Task: estimate the MACE-MPA-0 (machine-learned potential) result for a neutral Fe-on-Hf antisite (next to 12 Fe, 3 Ga and 1 Hf) in Hf3Fe8Ga (space group Cm) (36-atom cell, from the pure elements).
Answer: energy of formation 1.94 eV

Task: estimate the SevenNet-l3i5 (machine-learned potential) result for a neutral Co-on-Ti antisite in TiCo4Cu (space group F-43m) (24-atom cell, from the pure elements).
Answer: energy of formation 2.43 eV